Calculated properties

formula & space group & case & measured & functional & remark & result \\
\hline
orthorhombic CS2 & Pbcn, no. 60 & pressurized to 1.5 GPa & - & HSE06+D3(BJ) & - & computed lowest direct bandgap 3.491 eV \\
tetragonal Bi4Ti3O12 & - & pressurized to 7.5 GPa & Bi4Ti3O12 (Aurivillius, I4/mmm) at ambient pressure: a = 3.866 Å; Bi4Ti3O12 (tetragonal, I4/mmm) at ambient pressure: density = 7.96 g/cm³ & r²SCAN & - & unit cell dimension a 3.780 angstrom; c lattice constant 31.84 angstrom; crystal density 8.551 g/cm³; mean nearest-neighbor separation 2.017 angstrom; minimum first-shell distance around Bi 2.268 angstrom; longest Bi–neighbour distance in the first coordination sphere 2.855 angstrom \\
SnS & P21/m & +2% biaxial strain in the (001) plane, other dimensions held & unstrained SnS (Pnma): electron mass = 0.45 m_e (density-of-states, approximate) & rev-vdW-DF2 & - & electron band mass 0.22 m_e \\
monoclinic Zn2LaAuTe4 & P2/m, no. 10 & - & - & r²SCAN & - & enthalpy of formation -0.59 eV atom⁻¹ \\
monoclinic Pt3Ni4 & C2/m, no. 12 & - & - & PET-OMat-S (machine-learned potential) & without LO-TO splitting & maximum zone-center phonon frequency (no LO-TO splitting) 235 1/cm \\
CaPt2AlSn & P4/nmm & +1% uniaxial strain along [110] & - & r²SCAN & - & unit cell dimension a 4.252 angstrom; c lattice constant 11.25 angstrom; crystal density 9.403 g/cm³; mean nearest-neighbor separation 2.724 angstrom; minimum first-shell distance around Ca 3.244 angstrom; longest Ca–neighbour distance in the first coordination sphere 3.657 angstrom \\
chalcopyrite ZnSnAs2 & - & under uniaxial strain of +2.4% in the [110] direction, other dimensions fixed & unstrained ZnSnAs2 (I-42d): band gap = 0.7 eV & MVS & - & computed lowest direct bandgap 1.297 eV \\
TiSiGe & P2/c & - & - & optB88-vdW & - & DOS within ~0.4 eV of EF 0.382 states/eV per atom \\
tetragonal ScCu2O4 & I41/a, no. 88 & - & - & r²SCAN & - & magnetic moment per atom 0.14 μ_B/atom \\
1T-PtS2 & P-3m1 & +2.25% shear strain between [11-20] and [0001] & - & optB88-vdW & - & E_strained − E_unstrained 0.757 meV per atom; shear stress τ 0.563 GPa \\
hexagonal Ga2TeS & P63mc, no. 186 & - & - & HSE06+D3 & - & unit cell dimension a 3.838 angstrom; c lattice constant 16.55 angstrom; crystal density 4.705 g/cm³; mean nearest-neighbor separation 2.467 angstrom \\
orthorhombic MgCoCuZn & Pmmm, no. 47 & with the lattice vectors of MgRhCuZn & - & GGA-PBEsol & - & DOS within ~0.2 eV of EF 0.563 states/eV per atom; average vF 3.331 10⁵ m/s; maximum spin magnetic moment on a single atom 0.000 μB \\
rhombohedral GaAl3P3As & R3m, no. 160 & - & - & TPSS & - & electron band mass 0.33 m_e \\
tetragonal BaGe2As2 & P42mc, no. 105 & +4.5% shear, axes [001] and [100] & - & HSE & - & computed E_gap 0.72 eV \\
rhombohedral In4Al3N4Sb3 & R3m, no. 160 & - & - & PET-OMAD-S (machine-learned potential) & - & volume 19.2 Å^3/atom \\
TaP & P-62m & - & TaP (I41md): density = 11.1 g/cm³ (given as specific gravity) & r²SCAN & - & crystal density 9.844 g/cm³; mean nearest-neighbor separation 2.429 angstrom; unit cell dimension a 6.194 angstrom; c lattice constant 3.228 angstrom; average nearest-neighbor distance at the 5-coordinate P site 2.486 angstrom \\